{"formula": "Cs₆TeI₂", "sg": "#225", "xc": "PBE", "density ρ [g/cm³]": 2.75, "energy relative to competing phases [meV atom⁻¹]": 194, "E_coh [eV atom⁻¹]": 1.89}
{"formula": "NaLaSe4", "sg": "P4/nbm", "xc": "r²SCAN+rVV10", "heat of formation [eV atom⁻¹]": -1.35}
{"formula": "Ta₂WMoC₃", "sg": "#156", "xc": "PBE", "net magnetization [μ_B/atom]": 0.00}
{"formula": "Li₂Lu₂FeO₅", "sg": "#12", "xc": "r²SCAN+U", "cell volume per atom [Å3/atom]": 11.1}
{"formula": "LiI7O18", "sg": "P3", "xc": "r²SCAN+rVV10", "cell volume per atom [Å3/atom]": 14.5}
{"formula": "PaSiO4", "sg": "I41/amd", "xc": "r2SCAN", "net magnetization [μ_B/atom]": 0.00}
{"formula": "MnZr₂N₃", "sg": "#71", "xc": "r2SCAN", "bulk modulus K [GPa]": 249}
{"formula": "GePH₂", "sg": "#5", "xc": "r2SCAN", "heat of formation [eV atom⁻¹]": 0.05}
{"formula": "monoclinic double perovskite Sr₂InNbO₆", "xc": "r²SCANh", "calculated energy gap [eV]": 5.14}
{"formula": "AgCo₂SeCl₃", "sg": "#115", "xc": "r2SCAN", "net magnetization [μ_B/atom]": 0.00}
{"formula": "Y2Pt", "sg": "Pnma", "case": "no spin", "xc": "r2SCAN", "shear modulus [GPa]": 24, "tensile modulus [GPa]": 66}
{"formula": "LaRh₂Ga₃", "sg": "#191", "xc": "r2SCAN", "heat of formation [eV atom⁻¹]": -0.80}
{"formula": "Y₂AuZn₂Sn", "sg": "#156", "xc": "r2SCAN", "shear modulus [GPa]": 41, "tensile modulus [GPa]": 105}
{"formula": "beta-AgVO3", "sg": "Cm", "xc": "r2SCAN", "energy relative to competing phases [meV atom⁻¹]": -11}
{"formula": "PdPb₃", "sg": "#64", "xc": "r2SCAN", "cell volume per atom [Å3/atom]": 26.2}
{"formula": "K₂HgSnSe₄", "sg": "#121", "experiment": "K2HgSnSe4 (tetragonal): density 5.237 g/cm³ (calculated from X-ray cell)", "xc": "HSE06", "calculated direct band gap [eV]": 2.45, "density ρ [g/cm³]": 5.00, "energy relative to competing phases [meV atom⁻¹]": 3}